Calculated properties

Formula, Space group, Case, Method, Remark, Highest phonon wavenumber at q = 0 (without LO–TO splitting) [cm^-1]
SnGe, Pmna, -1% uniaxial strain along [010], GFN1-xTB (tight binding), without LO-TO splitting, 226